Simulation summary

compound	space group	method	remark	result	measured
2D heterostructure PtSSe/phosphorene	-	HSE06 with r²SCAN's spin-orbit shift	-	calculated band gap of phosphorene 1.55 eV; calculated band gap of PtSSe 2.11 eV	-
orthorhombic MoO3(100)/cubic LiAlGe(100) junction	-	r²SCAN+rVV10 with HSE06 band edges	-	barrier height for holes going from MoO3 to LiAlGe -2.97 eV; barrier height for electrons going from LiAlGe to MoO3 -0.0926 eV	-
BiTaO4	Pnna	DFT-r2SCAN	-	crystallographic density D_x 9.06 g cm⁻³; energy above the lowest-energy combination of other phases -32 meV/atom; cohesive energy (E_coh) 6.03 eV atom⁻¹	BiTaO4 (phase not stated): density 9.149 g/cm³ (from XRD lattice parameters)
cubic Nb3Ge(100)/cubic TmTl(100), coincidence cell 2	-	r²SCAN+rVV10	-	W_sep 3.56 J m-2; closest atomic contact across the interface 2.86 Å; Φ(Nb3Ge) − Φ(TmTl) 0.195 eV	-
cubic Li2O(111)/trigonal Nd2O3(0001)	-	r²SCAN+rVV10	-	W_sep 0.494 J m-2; closest atomic contact across the interface 2.05 Å; potential step due to the interface dipole -0.707 eV	-
tetragonal Sn(101)/rhombohedral B6O(10-11)	-	r²SCAN+rVV10	-	closest atomic contact across the interface 2.25 Å; potential step due to the interface dipole -1.39 eV	-
cubic NaBr(100)/tetragonal Cu2ZnGeTe4(001) junction	-	r²SCAN+rVV10 with HSE06 band edges	-	barrier height for holes going from NaBr to Cu2ZnGeTe4 -2.19 eV; barrier height for electrons going from Cu2ZnGeTe4 to NaBr 2.76 eV	-
orthorhombic magnesium cobalt silicide (MgCoSi2)	Cmcm	DFT-r2SCAN	-	crystallographic density D_x 4.26 g cm⁻³; energy above the lowest-energy combination of other phases 55 meV/atom; cohesive energy (E_coh) 4.23 eV atom⁻¹; D(E_F) 0.33 per eV per atom	-
P63mc MoN(10-10) on I-4 ZnGa2Te4(100)	-	r²SCAN+rVV10	-	closest atomic contact across the interface 1.94 Å; potential step due to the interface dipole -1.25 eV	-
cubic Yb(100)/cubic LaPt2(100)	-	r²SCAN+rVV10	-	W_sep 2.87 J m-2; closest atomic contact across the interface 2.76 Å; Φ(Yb) − Φ(LaPt2) -0.741 eV	-
cubic PbTiO3(100)/hexagonal MoSe2(0001)	-	r²SCAN+rVV10	-	W_sep 0.511 J m-2; closest atomic contact across the interface 2.95 Å; potential step due to the interface dipole 0.303 eV	-
hexagonal Mg(0001) contact on monoclinic La2SiO5(010), coincidence cell 2	-	r²SCAN+rVV10 with HSE06 band edges	this method failed a lab check: a barrier's change between two metals on one substrate	Schottky barrier height for electrons 1.64 eV; Schottky barrier height for holes 4.60 eV	-
tetragonal NbIr(101) contact on cubic AlSb(110)	-	r²SCAN+rVV10 with HSE06 band edges	this method failed a lab check: a barrier's change between two metals on one substrate	Schottky barrier height for electrons 0.809 eV; Schottky barrier height for holes 0.745 eV	-
orthorhombic IrSi(101) contact on cubic CaO(100)	-	r²SCAN+rVV10 with HSE06 band edges	this method failed a lab check: a barrier's change between two metals on one substrate	Schottky barrier height for electrons 1.96 eV; Schottky barrier height for holes 3.35 eV	-
Pmc21 ScAlN2(010) [wurtzite (10-10)] on P-3m1 HfSe2(0001)	-	r²SCAN+rVV10	-	W_sep 0.731 J m-2; closest atomic contact across the interface 2.99 Å; potential step due to the interface dipole -1.37 eV	-
cubic Cu(111)/cubic ZnS(110), coincidence cell 3	-	r²SCAN+rVV10	this method failed a lab check: work of separation	W_sep 1.16 J m-2	-